r²SCAN-D4//ωB97X-D3(BJ) run on gas-phase negative ion formation via e⁻ + ScH3 → ScH2⁻ + H (remark: not checked against measurements) finished: 0 K thermochemical threshold energy = 2.08 eV